Simulation summary

free-standing (001) slab of polar orthorhombic (Pca21) ZrO₂ with 4 cation layers, polarization along c, 1 OH⁻ adsorbed on the positive surface and 1 H⁺ on the negative surface per 27 Å² cell
functional: one-shot HSE06 on r2SCAN+rVV10 orbitals and geometries
remark: not checked against measurements; rough, as the bare film leaves this phase
H₂O uptake energy of the bare film, normalised to the number of charge pairs placed on its faces (negative if favourable): -0.517 eV

free-standing (001) slab of polar orthorhombic (Pca21) Hf₀.₅Zr₀.₅O₂ with 6 cation layers, polar axis c, Hf and Zr in alternate planes, in-plane lattice relaxed, with areas as cut, with 1 × (OH⁻ added on the positive face and H⁺ added on the negative face) per 26 Å² cell
functional: one-shot HSE06 on r2SCAN+rVV10 orbitals and geometries
remark: not checked against measurements; rough, as the bare film leaves this phase
H₂O uptake energy of the bare film, normalised to the number of charge pairs placed on its faces (negative if favourable): 1.166 eV

free-standing (011) slab of polar orthorhombic (Pca21) HfO₂ with 8 cation layers, polar along c, each face carrying 3 H₂O per 37 Å² surface cell
functional: one-shot HSE06 on r2SCAN+rVV10 orbitals and geometries
remark: the same calculation in r2SCAN+rVV10 missed its lab check; includes the effect of the field from its faces' net charge; rough, as the bare film leaves this phase
total-energy change on adsorption per H₂O added to the pristine slab (negative if stabilizing): -0.955 eV

wurtzite AlN (0001) slab model (space group P63mc, 3 cation layers, no substrate), 2×2 cell, with 1 × (N³⁻ added on the positive face and N³⁻ taken off on the negative face) per 33 Å² cell
functional: LDA on r2SCAN+rVV10 geometries
remark: not checked against measurements; unsure, as the film's gap is nearly or fully closed in r2SCAN+rVV10; rough, as the bare film leaves this phase
total-energy difference from the pristine slab per charge pair introduced at the surfaces (negative = stabilizing): 6.167 eV